Relaxed structures from a DFT study of these cases:
- W on Ga's site with added H near the interface of amorphous Al2O3 on β-Ga2O3(-201)
- W on Ga's site near the interface of amorphous Al2O3 on β-Ga2O3(-201)

They can include metastable forms and reference structures, such as a clean host or a free molecule. Learned potentials proposed many of the starting structures, and made any amorphous part.

A periodic cell (Al48Ga59HO162W, charge +4), relaxed in r2SCAN:
271
Lattice="10.5862 0 0 0.3246 10.5813 0 0 0 25.3893" pbc="T T T"
Ga 6.023 8.661 0.111
Ga 3.732 6.654 0.173
Ga 9.947 2.282 0.314
Ga 1.727 4.279 0.311
Ga 7.891 0.129 0.394
O 3.408 4.854 0.844
O 5.486 6.929 0.818
O 1.052 2.741 1.118
O 6.284 3.988 1.144
O 0.425 5.519 1.099
O 7.633 9.084 1.073
O 4.823 9.886 1.118
O 9.653 0.483 1.191
O 3.961 1.869 1.187
O 8.413 6.118 1.174
O 6.734 1.381 1.317
O 2.661 7.676 1.267
O 10.513 8.497 1.312
O 1.903 10.428 1.302
O 8.93 3.356 1.496
Ga 4.452 3.718 1.972
Ga 6.512 5.873 2.005
Ga 2.158 1.56 2.118
Ga 3.276 9.242 2.11
Ga 1.066 7.204 2.173
Ga 8.728 8.021 2.171
Ga 5.171 0.725 2.33
Ga 7.359 2.854 2.456
Ga 9.425 4.944 2.468
Ga 10.887 10.127 2.605
O 3.383 0.354 3.236
O 2.933 3.1 3.15
O 4.994 5.254 3.151
O 7.176 7.332 3.192
O 5.575 2.491 3.304
O 9.921 6.696 3.266
O 7.712 4.612 3.365
O 2.117 6.081 3.395
O 1.523 8.836 3.385
O 0.724 1.073 3.534
O 4.31 8.191 3.476
O 9.323 9.431 3.484
Ga 1.775 4.345 3.619
O 6.476 10.259 3.583
O 8.376 1.782 3.707
O 10.585 3.961 3.669
Ga 3.848 6.477 3.916
Ga 6.037 8.513 3.999
Ga 7.848 0.081 4.147
Ga 10.083 2.25 4.162
Ga 3.271 0.398 5.034
Ga 5.437 2.568 5.108
Ga 9.727 6.872 5.104
Ga 7.549 4.763 5.176
Ga 1.341 8.952 5.192
H 0.703 4.335 5.489
O 1.646 4.464 5.723
O 0.831 7.272 5.72
O 4.848 0.97 5.769
O 7.039 3.096 5.805
O 9.275 5.166 5.756
O 3.007 9.448 5.787
O 3.653 6.54 5.891
O 8.577 8.022 5.947
O 5.837 8.695 5.913
O 7.672 0.253 6.011
O 2.175 1.752 5.993
O 4.173 3.72 6.021
O 6.406 5.942 5.961
O 10.738 10.14 5.975
O 9.976 2.43 6.087
Ga 4.094 8.345 6.926
Ga 0.331 1.012 7.049
Ga 8.026 1.974 7.027
W 2.701 3.153 7.049
Ga 4.89 5.46 6.996
Ga 1.875 6.331 6.955
Ga 7.046 7.479 6.984
Ga 9.174 9.53 7
Ga 6.245 10.426 6.957
Ga 10.012 4.186 7.215
O 9.264 0.782 8.034
O 6.48 1.4 8.005
O 1.034 3.054 8.007
O 3.024 4.94 7.957
O 0.33 5.659 7.954
O 5.257 7.119 7.997
O 2.524 7.791 7.969
O 7.44 9.207 8.002
O 4.698 9.875 7.97
O 8.585 3.504 8.122
O 1.536 0.078 8.175
O 3.695 2.16 8.236
O 5.819 4.281 8.206
O 8.099 6.363 8.189
O 10.27 8.493 8.189
Ga 9.757 6.853 8.841
Ga 1.349 8.959 8.8
Ga 3.229 0.343 8.879
Ga 5.496 2.605 8.913
Ga 7.468 4.794 8.885
Ga 9.136 0.951 9.929
Ga 5.13 7.305 9.896
Ga 7.305 9.397 9.895
Ga 2.941 5.197 9.952
Ga 0.771 3.087 10.06
O 0.299 1.363 10.322
O 2.52 3.466 10.35
O 4.656 5.601 10.389
O 6.847 7.691 10.389
O 9.019 9.819 10.38
O 5.804 0.042 10.594
O 3.088 0.673 10.647
O 7.96 2.165 10.619
O 10.144 4.311 10.586
O 1.76 6.402 10.615
O 3.949 8.517 10.579
O 1.228 9.137 10.627
O 5.248 2.792 10.694
O 7.402 4.925 10.709
O 9.629 7.028 10.668
Ga 1.313 0.308 11.665
Ga 6.446 1.554 11.723
Ga 3.511 2.445 11.734
Ga 8.605 3.704 11.71
Ga 0.201 5.835 11.735
Ga 2.41 7.923 11.686
Ga 10.038 8.777 11.69
Ga 4.617 10.017 11.693
Ga 5.659 4.579 11.779
Ga 7.836 6.679 11.756
O 1.911 1.88 12.579
O 10.658 10.338 12.595
O 4.692 1.196 12.736
O 4.072 4.016 12.653
O 6.268 6.122 12.706
O 8.49 8.215 12.659
O 2.844 9.648 12.674
O 7.511 0.448 12.813
O 9.707 2.59 12.768
O 6.889 3.324 12.758
O 1.285 4.692 12.779
O 9.078 5.445 12.766
O 0.658 7.573 12.779
O 5.676 8.916 12.808
O 3.441 6.868 12.9
Ga 9.188 0.938 13.385
Ga 0.776 3.052 13.432
Ga 2.914 5.202 13.487
Ga 5.111 7.312 13.517
Ga 7.34 9.376 13.463
Al 2.768 9.758 14.468
Al 4.649 1.218 14.574
Al 6.868 3.404 14.588
Al 9.109 5.527 14.622
Al 0.542 7.669 14.636
O 4.437 10.149 14.922
O 6.284 1.769 14.98
O 8.545 3.892 15.039
O 1.273 0.297 15.115
O 10.761 5.986 15.082
O 9.065 1.008 15.194
O 0.717 2.961 15.23
O 5.641 4.566 15.206
O 2.152 8.254 15.162
O 3.497 2.337 15.342
O 2.851 5.075 15.271
O 7.976 6.711 15.3
O 5.293 7.397 15.336
O 7.24 9.514 15.276
O 9.956 8.786 15.391
Al 1.83 1.745 16.025
Al 6.41 6.104 15.954
Al 4.046 3.917 16.108
Al 7.272 0.712 16.15
Al 9.614 2.766 16.23
Al 5.535 9.075 16.197
Al 10.47 10.38 16.191
Al 8.438 8.313 16.443
Al 1.338 5.17 16.464
O 5.606 0.166 17.041
O 7.941 2.312 17.019
Al 2.327 8.327 16.992
O 0.093 1.406 17.12
O 10.451 4.203 17.184
O 8.698 10.234 17.25
O 1.472 6.8 17.325
O 6.728 8.09 17.341
O 3.933 9.076 17.267
O 2.639 4.186 17.429
O 6.936 5.251 17.392
O 1.024 9.49 17.434
O 2.59 1.063 17.545
O 5.088 3.517 17.651
O 9.294 7.199 17.693
Al 4.072 0.168 17.931
Al 6.965 3.411 18.099
Al 1.064 0.45 18.285
Al 8.219 5.929 18.366
Al 3.813 4.117 18.719
Al 0.309 7.408 18.682
Al 7.786 0.512 18.859
Al 10.206 4.089 18.921
O 8.455 4.24 18.997
Al 6.626 8.25 19.124
O 6.63 1.895 19.151
O 10.692 5.737 19.543
O 2.111 7.897 19.595
O 4.371 0.438 19.674
O 4.19 5.559 19.653
O 7.49 6.79 19.723
O 4.929 8.327 19.725
O 7.542 9.61 19.732
O 0.467 2.848 19.837
O 1.174 0.156 19.946
O 9.147 0.665 19.911
O 10.309 8.569 19.922
O 3.507 2.93 19.989
Al 3.609 7.166 20.112
Al 5.222 2.052 20.265
Al 1.951 3.045 20.782
Al 1.25 9.091 20.826
Al 4.42 9.7 20.792
Al 10.548 1.255 20.89
O 5.841 3.712 20.942
Al 9.074 9.575 20.864
Al 5.057 5.293 21.311
Al 0.353 5.81 21.283
Al 8.011 6.472 21.387
O 1.686 4.639 21.634
O 4.091 6.839 21.807
O 2.919 9.401 21.757
O 1.593 1.799 21.92
O 9.28 5.227 21.852
O 8.672 8.007 21.92
O 10.626 10.221 21.932
O 5.435 1.468 21.972
O 0.942 7.299 21.996
O 6.43 6.227 22.073
O 5.526 9.308 22.116
O 9.531 2.194 22.248
O 8.17 10.508 22.348
Al 6.18 0.052 22.732
Al 5.655 3.141 22.717
O 4.338 4.405 22.759
Al 5.503 7.614 22.811
Al 8.945 3.731 22.882
Al 2.689 4.748 23.105
Al 9.297 0.63 23.19
O 7.245 3.709 23.465
Al 3.134 9.371 23.531
Al 1.778 1.69 23.627
Al 0.998 7.348 23.72
Al 8.649 8.298 23.652
O 6.946 7.952 23.998
O 3.088 0.499 24.079
O 2.119 3.375 24.103
O 2.174 6.056 24.241
O 4.284 8.1 24.203
O 9.888 7.045 24.253
O 1.56 8.924 24.27
O 0.286 1.03 24.371
O 5.321 2.434 24.388
O 9.793 4.117 24.447
O 9.439 9.732 24.425
O 6.241 10.499 24.509
O 8.301 1.693 24.709
Al 4.529 0.985 25.054
Al 6.878 2.892 25.074
Al 9.606 5.66 25.289
Al 0.502 9.945 25.382

A periodic cell (Al48Ga59HO162W, charge +4), relaxed in r2SCAN:
271
Lattice="10.5862 0 0 0.3246 10.5813 0 0 0 25.3893" pbc="T T T"
Ga 5.998 8.657 0.105
Ga 3.705 6.646 0.17
Ga 9.916 2.269 0.308
Ga 1.704 4.256 0.349
Ga 7.864 0.123 0.389
O 3.382 4.852 0.846
O 5.46 6.927 0.816
O 1.012 2.715 1.112
O 6.237 3.986 1.147
O 0.403 5.513 1.084
O 7.607 9.08 1.073
O 4.796 9.892 1.115
O 9.625 0.475 1.189
O 3.921 1.88 1.211
O 8.394 6.118 1.154
O 6.697 1.376 1.308
O 2.645 7.657 1.289
O 10.502 8.493 1.308
O 1.881 10.426 1.309
O 8.87 3.354 1.452
Ga 4.389 3.727 2.011
Ga 6.482 5.859 1.996
Ga 3.248 9.241 2.111
Ga 2.118 1.575 2.154
Ga 1.044 7.181 2.179
Ga 8.711 8.012 2.156
Ga 5.144 0.722 2.333
Ga 7.318 2.852 2.442
Ga 9.39 4.936 2.439
Ga 10.87 10.114 2.6
O 3.369 0.35 3.245
O 2.842 3.143 3.184
O 4.965 5.255 3.159
O 9.909 6.699 3.24
O 7.162 7.319 3.188
O 5.541 2.484 3.311
O 7.67 4.612 3.337
O 2.074 6.06 3.442
O 1.514 8.834 3.389
O 0.694 1.063 3.531
O 4.291 8.186 3.486
O 9.308 9.42 3.485
O 10.503 3.941 3.624
O 6.454 10.249 3.586
O 8.336 1.77 3.685
Ga 1.666 4.347 3.799
Ga 3.812 6.47 3.916
Ga 6.024 8.497 4
Ga 7.831 0.067 4.146
Ga 10.044 2.24 4.135
Ga 3.338 0.341 5.039
Ga 5.497 2.532 5.115
Ga 7.524 4.789 5.146
Ga 9.734 6.897 5.073
Ga 1.353 8.962 5.194
O 9.231 5.22 5.705
O 0.832 7.283 5.722
O 4.889 0.95 5.784
O 7.077 3.109 5.799
O 1.611 4.396 5.831
O 3.027 9.42 5.803
O 3.648 6.519 5.904
O 8.591 8.042 5.941
O 5.847 8.694 5.922
O 7.694 0.261 6.015
O 2.251 1.709 5.962
O 9.988 2.404 6.05
O 4.237 3.686 6.022
O 6.395 5.957 5.96
O 10.767 10.149 5.994
W 2.644 3.23 6.85
Ga 1.891 6.343 6.946
Ga 8.065 1.999 7.031
Ga 10.123 4.187 6.986
Ga 4.909 5.468 7.027
Ga 7.072 7.48 6.976
Ga 4.117 8.352 6.953
Ga 9.201 9.534 6.996
Ga 6.281 10.43 6.978
Ga 0.346 1.028 7.077
O 0.361 5.632 7.926
O 9.278 0.782 8.043
O 6.51 1.423 8.01
O 1.047 2.964 8.004
O 3.071 4.954 7.975
O 5.274 7.131 8.01
O 2.548 7.78 7.996
O 7.462 9.211 8.007
O 4.718 9.898 7.986
O 8.712 3.537 8.053
O 1.557 0.082 8.181
O 5.877 4.293 8.207
O 8.115 6.381 8.192
O 10.294 8.489 8.193
O 3.652 2.255 8.308
Ga 3.253 0.424 8.841
Ga 7.559 4.764 8.848
Ga 9.792 6.83 8.817
Ga 1.374 8.966 8.799
Ga 5.473 2.623 8.875
H 2.963 2.972 9.539
Ga 9.147 0.933 9.93
Ga 0.658 3.093 9.906
Ga 2.953 5.3 9.868
Ga 5.164 7.302 9.903
Ga 7.327 9.39 9.891
O 0.305 1.373 10.329
O 2.503 3.473 10.274
O 4.66 5.599 10.385
O 6.871 7.691 10.397
O 9.036 9.809 10.387
O 5.828 0.032 10.602
O 3.114 0.692 10.646
O 7.981 2.166 10.607
O 10.15 4.326 10.586
O 1.762 6.409 10.616
O 3.971 8.498 10.592
O 1.25 9.142 10.629
O 5.237 2.778 10.688
O 7.425 4.91 10.684
O 9.652 7.021 10.656
Ga 1.335 0.312 11.652
Ga 6.478 1.543 11.705
Ga 8.612 3.702 11.711
Ga 5.675 4.564 11.746
Ga 0.208 5.839 11.739
Ga 7.857 6.67 11.741
Ga 2.425 7.931 11.696
Ga 10.058 8.772 11.686
Ga 4.639 9.994 11.679
Ga 3.581 2.379 11.853
O 1.933 1.883 12.582
O 4.077 4.014 12.634
O 10.682 10.338 12.589
O 6.896 3.313 12.746
O 1.315 4.677 12.738
O 6.282 6.105 12.684
O 8.513 8.201 12.658
O 2.864 9.652 12.671
O 7.537 0.44 12.807
O 4.738 1.161 12.773
O 9.718 2.587 12.764
O 9.092 5.436 12.763
O 0.676 7.567 12.78
O 5.698 8.903 12.806
O 3.457 6.863 12.898
Ga 9.21 0.931 13.385
Ga 0.785 3.056 13.422
Ga 2.924 5.202 13.481
Ga 5.134 7.298 13.508
Ga 7.363 9.366 13.459
Al 2.777 9.747 14.467
Al 4.682 1.184 14.62
Al 6.878 3.398 14.578
Al 9.116 5.52 14.621
Al 0.552 7.661 14.64
O 4.447 10.12 14.924
O 6.312 1.763 14.983
O 8.552 3.884 15.033
O 1.285 0.29 15.109
O 0.186 5.972 15.069
O 9.08 1.001 15.193
O 0.73 2.958 15.221
O 5.649 4.555 15.196
O 2.16 8.246 15.164
O 3.515 2.32 15.34
O 2.858 5.06 15.262
O 7.983 6.702 15.295
O 5.304 7.382 15.329
O 7.251 9.507 15.272
O 9.965 8.779 15.391
Al 6.419 6.092 15.948
Al 1.838 1.738 16.023
Al 7.293 0.705 16.149
Al 4.055 3.906 16.106
Al 9.624 2.759 16.23
Al 5.54 9.06 16.195
Al 10.484 10.372 16.191
Al 8.444 8.311 16.446
Al 1.344 5.158 16.462
O 5.603 0.168 17.02
O 7.955 2.303 17.025
Al 2.333 8.319 16.999
O 0.106 1.402 17.113
O 10.456 4.195 17.181
O 8.706 10.226 17.248
O 1.472 6.791 17.319
O 6.731 8.088 17.339
O 3.94 9.065 17.268
O 2.644 4.174 17.42
O 6.942 5.242 17.386
O 1.033 9.489 17.431
O 2.598 1.054 17.542
O 5.092 3.514 17.649
O 9.297 7.19 17.69
Al 4.078 0.158 17.93
Al 6.969 3.403 18.099
Al 1.071 0.448 18.288
Al 8.22 5.924 18.367
Al 3.812 4.108 18.718
Al 0.311 7.399 18.685
Al 7.787 0.509 18.86
Al 10.208 4.083 18.921
O 8.457 4.234 18.994
O 6.626 1.89 19.149
Al 6.622 8.244 19.125
O 10.693 5.73 19.543
O 2.108 7.894 19.585
O 4.373 0.43 19.671
O 4.18 5.553 19.651
O 7.485 6.783 19.719
O 4.924 8.322 19.721
O 7.539 9.606 19.724
O 0.468 2.842 19.836
O 1.173 0.152 19.949
O 9.147 0.661 19.907
O 10.305 8.565 19.916
O 3.499 2.921 19.986
Al 3.604 7.161 20.111
Al 5.218 2.047 20.267
Al 1.947 3.043 20.79
Al 1.242 9.085 20.828
Al 4.414 9.695 20.793
Al 10.543 1.251 20.895
O 5.83 3.706 20.944
Al 9.068 9.569 20.864
Al 5.044 5.287 21.315
Al 0.342 5.804 21.287
Al 7.999 6.466 21.387
O 1.675 4.635 21.643
O 9.266 5.221 21.845
O 4.084 6.837 21.803
O 2.913 9.398 21.757
O 1.582 1.798 21.929
O 8.661 8.003 21.915
O 10.615 10.214 21.93
O 5.422 1.462 21.973
O 0.933 7.3 21.988
O 6.419 6.221 22.072
O 5.522 9.303 22.111
O 9.515 2.188 22.242
O 8.156 10.502 22.342
Al 6.168 0.048 22.737
Al 5.635 3.133 22.724
O 4.318 4.397 22.757
Al 5.492 7.611 22.811
Al 8.925 3.724 22.878
Al 2.672 4.742 23.122
Al 9.28 0.625 23.19
O 7.225 3.704 23.466
Al 3.122 9.376 23.534
Al 1.758 1.693 23.639
Al 8.636 8.292 23.648
Al 0.992 7.351 23.715
O 6.933 7.947 23.997
O 3.07 0.503 24.086
O 2.095 3.377 24.12
O 2.178 6.074 24.233
O 9.88 7.042 24.239
O 4.275 8.108 24.203
O 1.549 8.925 24.271
O 0.262 1.022 24.366
O 5.299 2.428 24.394
O 9.775 4.114 24.432
O 9.421 9.724 24.422
O 6.219 10.493 24.512
O 8.274 1.679 24.698
Al 4.506 0.985 25.073
Al 6.856 2.894 25.082
Al 9.592 5.656 25.272
Al 0.482 9.939 25.383

A periodic cell (Al48Ga59HO162W, charge +3, net moment 1 μB), relaxed in r2SCAN:
271
Lattice="10.5862 0 0 0.3246 10.5813 0 0 0 25.3893" pbc="T T T"
Al 0.474 9.939 0.003
Ga 5.989 8.666 0.11
Ga 3.695 6.653 0.182
Ga 9.905 2.267 0.317
Ga 7.853 0.13 0.396
Ga 1.697 4.253 0.369
O 3.376 4.857 0.842
O 5.454 6.935 0.808
O 1.003 2.707 1.107
O 6.225 4 1.149
O 0.399 5.517 1.079
O 7.603 9.083 1.064
O 4.784 9.918 1.11
O 9.614 0.475 1.185
O 3.905 1.893 1.218
O 8.391 6.127 1.155
O 6.678 1.399 1.283
O 2.633 7.672 1.286
O 10.495 8.494 1.306
O 1.87 10.429 1.31
O 8.851 3.367 1.434
Ga 4.377 3.738 2.027
Ga 6.472 5.871 2.003
Ga 3.238 9.255 2.129
Ga 2.106 1.581 2.172
Ga 1.04 7.188 2.193
Ga 8.703 8.019 2.164
Ga 5.118 0.748 2.359
Ga 7.302 2.868 2.446
Ga 9.385 4.943 2.444
Ga 10.861 10.117 2.608
O 4.956 5.272 3.15
O 2.827 3.156 3.188
O 9.905 6.705 3.247
O 7.148 7.335 3.177
O 3.35 0.364 3.266
O 5.533 2.497 3.31
O 7.672 4.622 3.342
O 2.072 6.057 3.435
O 1.504 8.834 3.393
O 0.673 1.072 3.518
O 4.291 8.189 3.457
O 9.293 9.428 3.474
O 8.328 1.765 3.643
O 10.504 3.941 3.604
O 6.451 10.258 3.565
Ga 1.661 4.353 3.853
Ga 3.805 6.483 3.924
Ga 6.011 8.514 4
Ga 7.819 0.077 4.142
Ga 10.024 2.249 4.132
Ga 3.253 0.431 5.081
Ga 5.461 2.581 5.127
Ga 9.747 6.893 5.091
Ga 7.552 4.78 5.163
Ga 1.368 8.96 5.209
O 9.257 5.216 5.72
O 0.847 7.277 5.728
O 4.865 0.979 5.778
O 7.085 3.102 5.781
O 1.599 4.41 5.847
O 3.046 9.422 5.783
O 3.658 6.56 5.883
O 8.611 8.05 5.948
O 5.861 8.705 5.911
O 7.691 0.259 6.001
O 2.12 1.65 6.016
O 9.911 2.403 6.015
O 4.297 3.772 6.004
O 6.426 5.969 5.952
O 10.783 10.15 5.994
W 2.664 3.262 6.882
Ga 1.91 6.334 6.949
Ga 4.124 8.353 6.934
Ga 0.427 1.065 7.035
Ga 8.094 2 7.004
Ga 10.159 4.152 6.993
Ga 4.923 5.442 6.984
Ga 7.083 7.489 6.973
Ga 9.226 9.556 6.999
Ga 6.277 10.449 6.954
O 0.386 5.617 7.948
O 9.302 0.769 8.02
O 6.528 1.425 8
O 0.941 2.87 7.982
O 3.13 5.003 7.972
O 5.292 7.131 7.991
O 2.562 7.775 7.999
O 7.469 9.219 7.998
O 4.733 9.897 7.982
O 8.72 3.536 8.059
O 1.563 0.056 8.222
O 5.898 4.302 8.223
O 8.124 6.39 8.2
O 10.302 8.484 8.202
O 3.658 2.26 8.311
Ga 3.256 0.42 8.829
Ga 7.577 4.765 8.842
Ga 9.808 6.821 8.809
Ga 1.384 8.954 8.803
Ga 5.489 2.628 8.857
H 2.958 2.973 9.528
Ga 2.961 5.301 9.849
Ga 9.156 0.92 9.893
Ga 0.64 3.075 9.852
Ga 5.17 7.295 9.873
Ga 7.334 9.383 9.873
O 2.487 3.475 10.255
O 0.294 1.37 10.365
O 4.662 5.605 10.399
O 6.87 7.69 10.403
O 9.037 9.806 10.395
O 5.839 0.02 10.605
O 3.126 0.688 10.646
O 7.995 2.148 10.609
O 10.162 4.306 10.598
O 1.774 6.397 10.628
O 3.98 8.486 10.594
O 1.252 9.125 10.641
O 5.246 2.771 10.679
O 7.438 4.905 10.687
O 9.659 7.009 10.657
Ga 1.335 0.305 11.646
Ga 6.487 1.533 11.69
Ga 8.625 3.687 11.7
Ga 5.682 4.558 11.732
Ga 0.217 5.822 11.732
Ga 7.866 6.659 11.73
Ga 2.434 7.919 11.694
Ga 10.066 8.761 11.68
Ga 4.645 9.984 11.667
Ga 3.584 2.368 11.831
O 1.948 1.868 12.593
O 4.083 4 12.629
O 10.692 10.319 12.608
O 6.902 3.304 12.741
O 6.294 6.092 12.691
O 8.52 8.19 12.659
O 2.872 9.644 12.671
O 7.535 0.438 12.817
O 4.745 1.158 12.769
O 9.715 2.585 12.786
O 1.317 4.672 12.754
O 9.1 5.428 12.768
O 0.68 7.554 12.784
O 5.697 8.902 12.815
O 3.46 6.858 12.91
Ga 9.215 0.92 13.378
Ga 0.793 3.042 13.414
Ga 2.934 5.189 13.475
Ga 5.144 7.288 13.5
Ga 7.368 9.358 13.45
Al 2.783 9.742 14.461
Al 4.684 1.184 14.605
Al 6.881 3.391 14.565
Al 9.122 5.511 14.616
Al 0.555 7.654 14.632
O 4.45 10.122 14.931
O 6.313 1.76 14.99
O 8.55 3.879 15.045
O 1.29 0.28 15.117
O 0.188 5.968 15.079
O 9.083 0.995 15.193
O 0.734 2.948 15.22
O 5.653 4.546 15.197
O 2.162 8.242 15.163
O 3.52 2.314 15.344
O 2.864 5.053 15.261
O 7.991 6.694 15.301
O 5.312 7.376 15.326
O 7.256 9.501 15.269
O 9.971 8.77 15.394
Al 6.423 6.083 15.942
Al 1.843 1.732 16.021
Al 7.3 0.695 16.143
Al 4.058 3.902 16.105
Al 9.628 2.75 16.228
Al 5.547 9.055 16.19
Al 10.49 10.366 16.188
Al 8.449 8.305 16.444
Al 1.347 5.155 16.458
O 5.614 0.157 17.029
O 7.962 2.288 17.039
Al 2.335 8.315 16.992
O 0.11 1.395 17.116
O 10.461 4.188 17.183
O 8.712 10.216 17.246
O 1.48 6.787 17.324
O 6.736 8.084 17.34
O 3.944 9.058 17.267
O 2.646 4.171 17.42
O 6.939 5.24 17.388
O 1.036 9.481 17.436
O 2.601 1.048 17.544
O 5.092 3.512 17.652
O 9.3 7.187 17.694
Al 4.082 0.151 17.928
Al 6.971 3.4 18.099
Al 1.074 0.442 18.289
Al 8.217 5.926 18.368
Al 3.811 4.107 18.72
Al 0.315 7.401 18.689
Al 7.789 0.515 18.851
Al 10.21 4.085 18.922
O 8.458 4.236 18.993
Al 6.622 8.248 19.124
O 6.624 1.893 19.154
O 10.695 5.731 19.547
O 2.105 7.894 19.594
O 4.371 0.43 19.671
O 4.178 5.552 19.653
O 7.483 6.786 19.72
O 4.922 8.323 19.719
O 7.54 9.611 19.72
O 0.468 2.847 19.841
O 9.147 0.667 19.902
O 10.302 8.568 19.918
O 1.171 0.154 19.952
O 3.495 2.922 19.989
Al 3.603 7.161 20.112
Al 5.216 2.049 20.272
Al 1.945 3.046 20.799
Al 1.237 9.087 20.835
Al 4.412 9.697 20.795
Al 10.539 1.254 20.899
Al 9.064 9.577 20.866
O 5.824 3.706 20.952
Al 5.039 5.286 21.322
Al 0.336 5.805 21.293
Al 7.994 6.472 21.39
O 1.671 4.639 21.65
O 9.257 5.223 21.843
O 4.083 6.84 21.803
O 2.912 9.402 21.761
O 1.579 1.802 21.937
O 8.654 8.009 21.918
O 10.609 10.219 21.928
O 5.412 1.462 21.974
O 0.923 7.304 21.991
O 6.414 6.223 22.074
O 5.527 9.302 22.104
O 9.509 2.193 22.24
O 8.151 10.514 22.334
Al 6.164 0.051 22.739
Al 5.626 3.129 22.737
O 4.309 4.397 22.759
Al 5.488 7.616 22.817
Al 8.913 3.724 22.884
Al 2.664 4.746 23.135
Al 9.272 0.63 23.197
O 7.213 3.7 23.476
Al 3.114 9.383 23.542
Al 1.753 1.698 23.65
Al 0.985 7.355 23.719
Al 8.631 8.29 23.656
O 6.927 7.948 23.997
O 3.064 0.507 24.091
O 2.084 3.384 24.128
O 2.179 6.088 24.228
O 9.873 7.04 24.238
O 4.269 8.119 24.199
O 1.539 8.931 24.268
O 0.255 1.023 24.365
O 5.287 2.42 24.398
O 9.77 4.122 24.425
O 9.416 9.724 24.417
O 6.213 10.49 24.508
O 8.271 1.674 24.689
Al 4.5 0.975 25.098
Al 6.842 2.882 25.102
Al 9.586 5.656 25.277
